Calculated properties

Crystal; System; Theory; Remark; Result
GaAs(111)B-2×2 free of foreign adsorbates; reaction H2(g) → H* + H* (dissociative adsorption) at two atoms of one trimer (bare As and bare As), A = 1.66 nm² per surface cell; transition-state theory on RPBE//r2SCAN+rVV10; r2SCAN+rVV10 missed its lab check on barriers; "lg(r/s⁻¹) per free surface site, gas → TS, 1 Torr, 400 °C -11.5; lg(r/s⁻¹) per free surface site, gas → TS, 1 Torr, 550 °C -8.5; lg(r/s⁻¹) per free surface site, gas → TS, 1 Torr, 700 °C -6.5"
ionizing electron–RuBr₂(CO) collision producing RuBr₂ + CO⁺ + 2e in the gas phase; -; ωB97M-V//ωB97X-D3(BJ); not checked against measurements; thermodynamic energy threshold E_thr at 0 K 15.43 eV
clean CoSi₂(111) with the surface stacking sequence Si/Co/Si; "Ge atom (in Cl3Ge; bonded to 3 Cl, and to Co of the surface) of reacted GeCl4 (split into Cl3Ge (on Co and Si) and Cl (on Co and Si)), adsorbate coverage of 0.91 per nm²"; PBEsol ΔSCF on r2SCAN+rVV10 geometries; "its lab check passed, but had no case like this; a 3p hole stands in for the 3d one; other products may be lower"; Ge 3d5/2 BE (vs. EF, one-point calibration to experiment) 30.53 eV
rearranged form of bare monoclinic HfO2(001), after replacing 0.9 O per nm² by 2 Br each; reaction O(surface) + Br2(g) → 2 Br(surface) + 1/2 O2(g), 1.05 nm² cell; rev-vdW-DF2//r2SCAN+rVV10; not checked against measurements; mean ΔE_rxn from zero up to this coverage -1.20 eV